Computed values

| compound | case | method | remark | result |
|---|---|---|---|---|
| β-Si₃N₄(0001) termination carrying 6.0 NH₂ + 6.0 NH per nm² | surface N atom (bonded to H and Si, and to Hf of the adsorbate; accepting an H bond from N; 0.1 Å above the adsorbate-free surface's top heavy atom) beside the adsorbed product of the step N-H* + Hf(NEt2)4 → N-Hf(NEt2)3* + HNEt2, θ = 0.67 nm⁻² | PBEsol ΔSCF on r²SCAN+rVV10 geometries | its lab check passed, but had no case like this; the product may have lower forms | core-level N 1s binding energy (from the vacuum level of the adsorbate-free surface, calibrated to one measured line) 400.50 eV; core-level N 1s binding-energy shift (relative to the substrate's own line) -0.05 eV |
| silanol-terminated SiO₂ (α-cristobalite, (101) face) with 4.9 single ≡Si–OH sites per nm² | N atom (in C4H11NSi; bonded to 2 C and Si; accepting an H bond from O) of the adsorbed product of the step O-SiMe2(NMe2)* + H → O-SiMe2(NMeCH2)* + H2 (earlier: SiMe2(NMe2)2 binds at O-H and loses NMe2 as HNMe2), θ = 0.61 nm⁻² | PBEsol ΔSCF on r²SCAN+rVV10 geometries | its lab check passed, but had no case like this; the product may have lower forms | core-level N 1s binding energy (from the vacuum level of the adsorbate-free surface, calibrated to one measured line) 404.96 eV |